According to r2SCAN, La3Rh2Ge7 in Cmmm has a formation energy of -0.78 eV/atom.

At the r2SCAN+U+rVV10 level, Rb3NaCo2Br8 in P-3m1 shows an electron mass (in the ab plane) of 32 m_e and an electron mass (along c) of 20 m_e.

According to r2SCAN, PuOsB4 in Cmmm has a volume of 10.3 Å³/atom.

According to r2SCAN, chalcopyrite-type LiPN2 has an electron mass (in the ab plane) of 0.50 m_e and an electron mass (along c) of 0.37 m_e.